DFT results

Co(C<sub>5</sub>H<sub>3</sub>ON<sub>4</sub>)(N<sub>3</sub>)·H<sub>2</sub>O (space group #14), scheme: MBD-FI, parts: layers | HSE06+TS (on r2SCAN+rVV10's structures) | HSE06+TS exfoliation energy 32.3 meV/Å²
ordered Sn<sub>0.5</sub>Ge<sub>0.5</sub>Se (space group #26), scheme: MBD-FI, parts: layers | HSE06+TS (on r2SCAN+rVV10's structures) | HSE06+TS exfoliation energy 33.1 meV/Å²
Pb1 S2 Sn1 (space group #26), scheme: MBD-FI, parts: layers | HSE06+TS (on r2SCAN+rVV10's structures) | HSE06+TS exfoliation energy 34.3 meV/Å²
TiGeTe4 (space group P2/m), scheme: MBD-FI, parts: layers | HSE06+TS (on r2SCAN+rVV10's structures, with its gain from restacking) | HSE06+TS exfoliation energy 21.41 meV/Å²